Simulation summary

## wurtzite aluminum nitride, Zn replacing Al next to Zn replacing Al, charge +1, spin 3/2, about Cs symmetry, nucleus: Al with 4 N at 1.88 to 1.89 Å, 3.73 Å from the atom with the most spin, mean of 2 alike
HSE06 hybrid DFT results
remark: rough, as it's sensitive to the k-mesh; the isotropic part lacks core polarization
principal ²⁷Al hyperfine coupling of smallest magnitude: -5.26 MHz
aluminum-27 A-tensor principal value ranked second by magnitude: -7.14 MHz
largest-magnitude principal value of the ²⁷Al hyperfine tensor: -7.25 MHz